DFT results

With r2SCAN, we obtain for tetragonal YFe2Si2 (I4/mmm) (elements: metals) a minimum site-exchange energy of two unlike atoms of 2.37 eV.

With r2SCAN+rVV10, we obtain for monoclinic Mn(SCN)2 (C2/m) a formation energy per atom of -0.09 eV per atom.

With r2SCAN+rVV10, we obtain for orthorhombic As6O4Se5 (Pmn21) a magnetic moment per atom of 0.00 Bohr magnetons per atom.

With r2SCAN+rVV10, we obtain for the orthorhombic CaY3ZnInSe8(110) surface (Pmc21) a surface energy of 0.67 J/m².

With r2SCAN, we obtain for double perovskite Sr2YTaO6 a static relative permittivity of 26.4. Experiment gives Sr(Y0.5Ta0.5)O3 (alloy, perovskite) a static permittivity of 28 (ceramic, microwave frequency).

With r2SCAN, we obtain for tetragonal AgO a compression modulus of 83 GPa.

With r2SCAN, we obtain for tetragonal Cu2PoO4 (I41/a) a volume of 11.3 A^3/atom.

With r2SCAN, we obtain for the (20-1) surface of La4IrO7 (C2/m) a surface energy of 0.73 J/m².